Crystal, Space group, Theory, Remark, E_form [eV per atom], experimental value
CuHf3PtZr3, R3, PET-OMat-S (machine-learned potential), -, -0.2, -
1T-PtS2, -, DFT (LDA), doubtful: it relaxed to a cell whose proportions differ from the given one's by over 8%, -0.6, formation enthalpy -108.8 kJ/mol
NiPt5Si2Sn, I-4m2, BEEF-vdW, -, -0.5, -
B6Hf2Nb, P6/mmm, DFT (r2SCAN), -, -1.0, -